DFT results

| Formula | Space group | Theory | Mean distance from Co to its 12 nearest neighbours [Å] |
|---|---|---|---|
| Ti2Co3Cu3 | Fmmm | DFT-r2SCAN | 2.555 |
| Pt2Co5Cu | Cmmm | DFT-PBEsol | 2.556 |